Formula; Symmetry; System; experimental value; Method; Remark; Result
Ga₆N₅P; P31m, #157; -; -; PBEsol; -; directionally averaged long-wavelength refractive index 2.654
Sr₂HgO₃; R-3m, #166; -; -; PBEsol; -; "directionally averaged long-wavelength refractive index 2.003; double refraction (ne − no) 0.207"
CdIn₂SiO₆; R-3, #148; -; -; PBEsol; -; directionally averaged long-wavelength refractive index 2.192
ScInN₂; R-3m, #166; -; -; PBEsol; -; "directionally averaged long-wavelength refractive index 3.010; double refraction (ne − no) -0.090"
SiO2; P6322; -; SiO2 (quartz, P3121): refractive index 1.553 (at 589.3 nm, 293 K), size of the birefringence 0.009 (approximate value); LDA; -; "directionally averaged long-wavelength refractive index 1.473; double refraction (ne − no) 0.005"
Tl₂HSBr; P4mm, #99; -; -; LDA; doubtful; directionally averaged long-wavelength refractive index 2.734
HgMg3S4; P-4m2; -; -; PBEsol; -; directionally averaged long-wavelength refractive index 2.260
LiMgP; R-3m, #166; -; -; PBEsol; -; directionally averaged long-wavelength refractive index 2.624
Y₂S₂Se; Immm, #71; -; -; PBEsol; -; directionally averaged long-wavelength refractive index 2.568
BaCdOSe; P63mc; -; -; PBEsol; -; directionally averaged long-wavelength refractive index 2.388
GaAlS₃; R3c, #161; -; -; PBEsol; -; directionally averaged long-wavelength refractive index 2.982
MgGeP2O8; C2/m; -; -; PBEsol; -; directionally averaged long-wavelength refractive index 1.758
BeCdSi2P4; I-4; -; -; PBEsol; -; directionally averaged long-wavelength refractive index 3.278
YAlWO₆; P312, #149; -; -; PBEsol; -; "directionally averaged long-wavelength refractive index 2.134; double refraction (ne − no) -0.095"
KSr2O6I; R-3; +1.5% biaxial strain in the (11-20) plane; -; r2SCAN; -; directionally averaged long-wavelength refractive index 1.752
KAlC₂O₆; R-3, #148; -; -; PBEsol; -; "directionally averaged long-wavelength refractive index 1.614; double refraction (ne − no) -0.194"
CsK₃S₂; P-4m2, #115; -; -; PBEsol; -; "directionally averaged long-wavelength refractive index 1.822; double refraction (ne − no) 0.004"
KRbNa₂ZrS₃Se; Cm, #8; -; -; PBEsol; -; directionally averaged long-wavelength refractive index 1.748
Ca₄ScGa₅O₁₃; I-4, #82; -; -; r2SCAN; -; "directionally averaged long-wavelength refractive index 1.736; double refraction (ne − no) 0.011"
BaGaPO; P3m1; -; -; PBEsol; -; directionally averaged long-wavelength refractive index 2.799
Ga₄C₂SSe; I-4, #82; -; -; PBEsol; -; directionally averaged long-wavelength refractive index 2.923
Sn6SiO8; F-43m; +2.25% shear strain between [110] and [001]; -; PBEsol; doubtful: the cells may differ in a second way, such as a distortion that only some of them made, so their differences needn't come from the stated change; directionally averaged long-wavelength refractive index 2.392
LiTaSe3; R3c; -; -; r2SCAN+D3(BJ)-ATM; doubtful; directionally averaged long-wavelength refractive index 3.882
MgV2O6; C2/m; +1.6% biaxial strain in the (001) plane, other dimensions held; -; r2SCAN; -; directionally averaged long-wavelength refractive index 1.953